Simulation summary

Calculations on Sn on the Fe site in Ba2FeTaO6 in Fm-3m, cubic (1 out of 4) with r²SCAN (remark: not the ground state) yield a net spin magnetisation per cell of 14 μB and a maximum local spin moment of 3.962 μB.

Calculations on As on the Co site (6-fold site) in Ti4Co7Ge6 in Im-3m, cubic (1 out of 14) with r²SCAN (remark: doubtful) yield a net spin magnetisation per cell of 18.33 μB.

With r2SCAN+rVV10, we obtain for a neutral Cl vacancy (next to 1 Mn) in NaTl2MnCl6 in I4/m (30-atom cell) a net spin magnetisation per cell of 13 μB and a maximum local spin moment of 4.364 μB.

With PBEsol+SOC, we obtain for Au on the Si site (site 2 of 4) in SiO2 in P1, triclinic (1 out of 8) a net spin magnetisation per cell of 0.960 μB, a maximum local spin moment of 0.453 μB and a magnitude of the largest atomic orbital magnetic moment of 0.099 μB.

With AM05, we obtain for Ag substituting for Ca in CaSnO3 in R-3 (1 in 8) a net spin magnetisation per cell of 0.998 μB and a maximum local spin moment of 0.369 μB.

With PBEsol+SOC, we obtain for Co on the Ge site in cristobalite-type GeO2 in P41212, tetragonal (1 out of 8) a net spin magnetisation per cell of 4.99 μB, a maximum local spin moment of 3.048 μB and a magnitude of the largest atomic orbital magnetic moment of 0.040 μB.

Calculations on Mg on the Li site in LiO in C2/m, monoclinic (Mg doping level: 12.5%) with DFT-LDA yield a net spin magnetisation per cell of 1 μB and a maximum local spin moment of 0.335 μB.

Calculations on a neutral Al vacancy (site 2 of 3) in YGaAl6N8 in P-42m (32-atom cell) with GGA-PBEsol yield a net spin magnetisation per cell of 3 μB and a maximum local spin moment of 0.427 μB.

Calculations on B on the C site in LiScC2O6 in R-3, rhombohedral (1 out of 8) with GGA-PBEsol yield a net spin magnetisation per cell of 0.999 μB and a maximum local spin moment of 0.119 μB.

Calculations on S on the Cl site (3-fold site) in Y2NCl3 in Pbcn, orthorhombic (1 out of 12) with GGA-PBEsol yield a net spin magnetisation per cell of 1 μB and a maximum local spin moment of 0.593 μB.

With r²SCAN, we obtain for a neutral O vacancy (site 6 of 8) in Ti3SiO8 in Cm, monoclinic (simulation box of 36 atoms) a net spin magnetisation per cell of 2 μB and a maximum local spin moment of 0.362 μB.

Calculations on Sr substituting for La in LaBi2AlO6 in R3 (1 in 4) with HSE yield a net spin magnetisation per cell of 1 μB and a maximum local spin moment of 0.150 μB.

Calculations on a substitutional Ga dopant in C in Fd-3m, cubic (1 out of 54) with SCAN (remark: doubtful: the moment doesn't fit the electron count, so bands are partly filled on this k-mesh) yield a net spin magnetisation per cell of 0.778 μB and a maximum local spin moment of 0.134 μB.

Calculations on Pt on the Ni site (site 2 of 2) in alpha-NiMoO4 in C2/m, monoclinic (1 out of 4) with r2SCAN+rVV10 yield a net spin magnetisation per cell of 6 μB and a maximum local spin moment of 1.660 μB.

With LDA+U, we obtain for Bi on the S site in MgZn3S4 in P-43m, cubic (1 out of 16) a net spin magnetisation per cell of 1 μB and a maximum local spin moment of 0.239 μB.

Calculations on Fe on the In site in CuAu-type CuInS2 (1 out of 8) with BEEF-vdW (remark: doubtful: the moment doesn't fit the electron count, so bands are partly filled on this k-mesh) yield a net spin magnetisation per cell of 4.734 μB and a maximum local spin moment of 3.382 μB.

Calculations on Cd substituting for Sb in AmSb in R-3m (1 in 14) with GGA-PBEsol yield a net spin magnetisation per cell of 0.000 μB and a maximum local spin moment of 6.259 μB.

With SCAN+rVV10, we obtain for P substituting for O (site 4 of 6) in AlNbO4 in P2 (1 in 24) a net spin magnetisation per cell of 1 μB.

With GGA-PBEsol, we obtain for N substituting for O (site 1 of 3) in CaHfGeO5 in C2/c (1 in 20) a net spin magnetisation per cell of 1 μB and a maximum local spin moment of 0.666 μB.

Calculations on Re substituting for Cd in chalcopyrite CdSnP2 in I-42d (1 in 10) with DFT-LDA (remark: doubtful) yield a net spin magnetisation per cell of 0.004 μB and a maximum local spin moment of 0.001 μB.

Calculations on Co on the Fe site in K2FeC4O4 in Fddd, orthorhombic (1 out of 4) with r²SCAN yield a net spin magnetisation per cell of 1 μB and a maximum local spin moment of 0.309 μB.

With r²SCAN, we obtain for Co substituting for Ti in cubic SrTiO3 in Pm-3m (1 in 8) (remark: doubtful) a net spin magnetisation per cell of 5 μB and a maximum local spin moment of 3.273 μB.

Calculations on Sn on the Bi site (site 2 of 2) in SrBi2ZrO6 in R3, rhombohedral (1 out of 8) with r2SCAN+D3(BJ)-ATM yield a net spin magnetisation per cell of 1 μB and a maximum local spin moment of 0.184 μB.

Calculations on N on the C site in LiCO2 in P21/c, monoclinic (1 out of 8) with r²SCAN yield a net spin magnetisation per cell of 1 μB and a maximum local spin moment of 0.211 μB.

With rVV10, we obtain for a neutral H self-interstitial in Y2H2ClI3 in P3m1, trigonal (simulation box of 32 atoms) a net spin magnetisation per cell of 1 μB and a maximum local spin moment of 0.097 μB.

Calculations on FeGe5N6O3 in P1, triclinic (two solute atoms far from each other) with r²SCAN yield a net spin magnetisation per cell of 8 μB, a maximum local spin moment of 3.104 μB and an E_int of the pair (< 0 for attraction) of -0.072 eV.

With MS-PBEl, we obtain for Sb on the Se site in plumboselite (Pb3SeO5) (1 out of 4) a net spin magnetisation per cell of 1 μB and a maximum local spin moment of 0.188 μB.

Calculations on Au on the Mg site in MgBeZn2O4 in I-42m, tetragonal (1 out of 4) with TASK yield a net spin magnetisation per cell of 0.941 μB and a maximum local spin moment of 0.313 μB.

Calculations on a neutral Si vacancy in YSiO in R-3m, rhombohedral (simulation box of 24 atoms) with GGA-PBEsol (remark: doubtful) yield a net spin magnetisation per cell of 0.179 μB and a maximum local spin moment of 0.013 μB.

With GGA-PBEsol, we obtain for Mn substituting for Cr in a sheet of CrI3 (1 in 8) a net spin magnetisation per cell of 25 μB and a maximum local spin moment of 3.871 μB.

Calculations on a neutral I vacancy in a sheet of Ca2MnI6 (simulation box of 36 atoms) with r2SCAN+rVV10 yield a net spin magnetisation per cell of 19 μB and a maximum local spin moment of 4.550 μB.

With r2SCAN+rVV10, we obtain for As on the S site in alpha-YSF in P4/nmm, tetragonal (1 out of 8) a net spin magnetisation per cell of 1 μB and a maximum local spin moment of 0.496 μB.